Calculations on CaSr [Pmma, orthorhombic] with r²SCAN yield a minimum Sr–Ca interatomic distance of 4.07 Å.
Calculations on Pt4VNb [Pmmm, orthorhombic] with r²SCAN yield a Pt–Pt nearest-neighbor distance of 2.69 Å, a minimum V–Pt interatomic distance of 2.75 Å and a Nb–Nb nearest-neighbor distance of 2.77 Å.
With r²SCAN, we obtain for Mg2K2PoO6 [C2/m, monoclinic] a minimum Po–O interatomic distance of 2.06 Å, a minimum Mg–O interatomic distance of 2.12 Å and a minimum K–O interatomic distance of 2.69 Å.
Calculations on Sn4AgPd15 [P4/mmm, tetragonal] with r²SCAN yield a minimum Pd–Sn interatomic distance of 2.77 Å, a Pd–Pd nearest-neighbor distance of 2.81 Å and a minimum Pd–Ag interatomic distance of 2.82 Å.
With r²SCAN, we obtain for Pa3O8 [P-62m, hexagonal] a minimum Pa–O interatomic distance of 2.10 Å.
With r²SCAN, we obtain for AuCoLa2 [R-3m, rhombohedral] a minimum La–Co interatomic distance of 2.81 Å and a minimum La–Au interatomic distance of 3.17 Å.
Calculations on Rh9Y2Ba [R-3m, rhombohedral] with r²SCAN yield a Rh–Rh nearest-neighbor distance of 2.64 Å, a minimum Y–Rh interatomic distance of 3.02 Å and a minimum Ba–Rh interatomic distance of 3.07 Å.
With r²SCAN, we obtain for CaAlIrO6 [P-31c] a minimum Al–O interatomic distance of 1.89 Å, a minimum Ir–O interatomic distance of 1.90 Å and a minimum Ca–O interatomic distance of 2.36 Å.
With r²SCAN, we obtain for Re3Na2S6 [C2/c, monoclinic] a S–S nearest-neighbor distance of 2.11 Å, a minimum Re–S interatomic distance of 2.39 Å and a minimum Na–S interatomic distance of 2.79 Å.
Calculations on EuNaFr2I6 [Fm-3m, cubic] with r²SCAN+rVV10 yield a minimum Na–I interatomic distance of 3.05 Å, a minimum Eu–I interatomic distance of 3.07 Å and a minimum Fr–I interatomic distance of 4.33 Å.
With r²SCAN, we obtain for Pu2PdKS4 [Cmcm, orthorhombic] a minimum Pd–S interatomic distance of 2.40 Å, a minimum Pu–S interatomic distance of 2.75 Å and a minimum K–S interatomic distance of 3.14 Å.
Calculations on AuP10 [P-1, triclinic] with r²SCAN+rVV10 yield a P–P nearest-neighbor distance of 2.15 Å and a minimum Au–P interatomic distance of 2.37 Å.
With r²SCAN+rVV10, we obtain for BiLaSe [P4/nmm, tetragonal] a minimum La–Se interatomic distance of 3.03 Å and a Bi–Bi nearest-neighbor distance of 3.08 Å.
Calculations on Ba2CaSnTe4 [P2/m] with r²SCAN+rVV10 yield a minimum Ca–Te interatomic distance of 3.23 Å, a minimum Sn–Te interatomic distance of 3.24 Å and a minimum Ba–Te interatomic distance of 3.46 Å.
Calculations on IrLa2LiO6 [P21/c, monoclinic] with r²SCAN yield a minimum Ir–O interatomic distance of 1.93 Å, a minimum Li–O interatomic distance of 2.07 Å and a minimum La–O interatomic distance of 2.41 Å.
Calculations on CsHS6 [P-1, triclinic] with r²SCAN+rVV10 yield a minimum H–S interatomic distance of 1.44 Å, a S–S nearest-neighbor distance of 2.04 Å and a minimum Cs–S interatomic distance of 3.53 Å.
With r²SCAN+rVV10, we obtain for γ-ammonium bromide [P4/nmm, tetragonal] a minimum N–H interatomic distance of 1.03 Å and a minimum H–Br interatomic distance of 2.39 Å.
Calculations on NiCo2Fe6Y3 [R-3m, rhombohedral] with r²SCAN yield a minimum Fe–Co interatomic distance of 2.43 Å, a minimum Fe–Ni interatomic distance of 2.58 Å, a minimum Y–Co interatomic distance of 2.96 Å and a minimum Y–Fe interatomic distance of 2.98 Å.
With r²SCAN, we obtain for Sn3AlAg12 [P4/mmm, tetragonal] an Ag–Ag nearest-neighbor distance of 2.85 Å, a minimum Ag–Al interatomic distance of 2.85 Å and a minimum Ag–Sn interatomic distance of 2.96 Å.
With r²SCAN+rVV10, we obtain for K2CaPaS4 [P2/m] a minimum Pa–S interatomic distance of 2.71 Å, a minimum Ca–S interatomic distance of 2.85 Å and a minimum K–S interatomic distance of 3.13 Å.
With r²SCAN, we obtain for Cr2Li14N8H [P-3, trigonal] a minimum Cr–N interatomic distance of 1.76 Å, a minimum Li–N interatomic distance of 2.01 Å and a minimum Li–H interatomic distance of 2.22 Å.
Calculations on Ba2Cu(BO3)2 [C2/m] with r²SCAN yield a minimum B–O interatomic distance of 1.36 Å, a minimum Cu–O interatomic distance of 1.95 Å and a minimum Ba–O interatomic distance of 2.66 Å.
Calculations on RhTi7 [Immm, orthorhombic] with r²SCAN yield a minimum Ti–Rh interatomic distance of 2.60 Å and a Ti–Ti nearest-neighbor distance of 2.77 Å.
Calculations on InBi2O6 [P321, trigonal] with r²SCAN yield a minimum Bi–O interatomic distance of 2.10 Å and a minimum In–O interatomic distance of 2.15 Å.
With r²SCAN, we obtain for Rh2Fe [P-3m1, trigonal] a minimum Fe–Rh interatomic distance of 2.57 Å.
With r²SCAN, we obtain for YbGeP2O8 [C2/c, monoclinic] a minimum P–O interatomic distance of 1.51 Å, a minimum Ge–O interatomic distance of 1.83 Å and a minimum Yb–O interatomic distance of 2.47 Å.
With r²SCAN, we obtain for Ir2ErSi2 [I4/mmm, tetragonal] a minimum Ir–Si interatomic distance of 2.39 Å and a minimum Er–Si interatomic distance of 3.10 Å.
With r²SCAN+rVV10, we obtain for C11H16Cl2CuN4 [P-1, triclinic] a minimum N–H interatomic distance of 1.02 Å, a minimum H–C interatomic distance of 1.09 Å, a minimum N–C interatomic distance of 1.34 Å, a C–C nearest-neighbor distance of 1.39 Å, a minimum N–Cu interatomic distance of 1.97 Å and a minimum H–Cl interatomic distance of 2.14 Å.
Calculations on Fr2TlLaI6 [Fm-3m] with r²SCAN+rVV10 yield a minimum La–I interatomic distance of 3.13 Å, a minimum Tl–I interatomic distance of 3.29 Å and a minimum Fr–I interatomic distance of 4.54 Å.
Calculations on YInBi2 [P4/mmm] with r²SCAN+rVV10 yield a minimum In–Bi interatomic distance of 3.32 Å and a minimum Y–Bi interatomic distance of 3.32 Å.
Calculations on SnMn4S8 [R-3m, rhombohedral] with r²SCAN yield a minimum Mn–S interatomic distance of 2.38 Å and a minimum Sn–S interatomic distance of 2.70 Å.
With r²SCAN+rVV10, we obtain for Br3Cl [P-1, triclinic] a minimum Br–Cl interatomic distance of 2.27 Å and a Br–Br nearest-neighbor distance of 2.36 Å.